HfZrSnS6 [R3] / rVV10 (remark: without LO-TO splitting) / highest phonon wavenumber at q = 0 (without LO–TO splitting) 316 cm⁻¹
ZrSn2S2Se4 [P3m1], +2.4% uniaxial strain along [0001] / rVV10 (remark: without LO-TO splitting) / highest phonon wavenumber at q = 0 (without LO–TO splitting) 297 cm⁻¹